DFT results

We ran r2SCAN on Na2CoS2 (space group Ibam) and found that its distance to the next valence band of its spin is 0.17 eV.

When Ag$_{2}$Na$_{2}$PuSe$_{4}$ (space group C2/m) is calculated with r2SCAN, the distance to the next valence band of its spin is 0.01 eV.

When SrCa2IrO6 (space group P21/c) is calculated with r2SCAN, the distance to the next valence band of its spin is 0.00 eV.

When B$_{3}$H$_{12}$Np (space group Fm-3c) is calculated with r2SCAN, the distance to the next valence band of its spin is 0.00 eV.

We ran r2SCAN+U+rVV10 on MnO$_{6}$TeTl$_{2}$ (space group P-31c) and found that its distance to the next valence band of its spin is 0.67 eV.

When Cs$_{4}$FeO$_{5}$Rb$_{2}$Zn (space group Cm) is calculated with r2SCAN+U, the distance to the next valence band of its spin is 0.02 eV.

We ran r2SCAN on HfMgMnSe$_{4}$ (space group Imma) and found that its distance to the next valence band of its spin is 0.00 eV.

When Br$_{2}$HPu (space group P6$_{3}$/mmc) is calculated with r2SCAN+rVV10, the distance to the next valence band of its spin is 0.00 eV.

We ran r2SCAN+rVV10 on AgBr$_{2}$Cs$_{2}$F$_{2}$ (space group Cmce) and found that its distance to the next valence band of its spin is 0.00 eV.

We ran r2SCAN+U on B$_{2}$MnO$_{6}$Sr$_{2}$ (space group R-3m) and found that its distance to the next valence band of its spin is 0.39 eV.

When IrO$_{6}$SrTe (space group P312) is calculated with r2SCAN, the distance to the next valence band of its spin is 0.19 eV.

When IrO$_{6}$PtSr (space group P312) is calculated with r2SCAN, the distance to the next valence band of its spin is 0.10 eV.